MgRh2In (Fm-3m) was studied in RPA@r²SCAN, where its formation energy per atom equals -0.58 eV/atom. monoclinic Sn₂HfGeAs₄ (Cm) was studied in r²SCAN, where its formation energy per atom equals -0.06 eV/atom.